DFT results

crystal & symmetry & case & method & result \\
\hline
InSc3O6 & Cm & +2.4% biaxial strain in the (010) plane & PBEsol & V/N 12.7 Å3/atom \\
SnSi$_{2}$O$_{6}$ & C222 & - & HSE06@PBE & theoretical direct gap E$_{g}$,dir 5.234 eV \\
AlScBN$_{3}$ & P3m1 & - & LDA & V/N 9.9 Å3/atom \\
SnSi$_{5}$C$_{6}$ & P3m1 & +1.5% biaxial strain in the (10-10) plane, other dimensions held & HSE06@PBE & theoretical electronic band gap 1.67 eV \\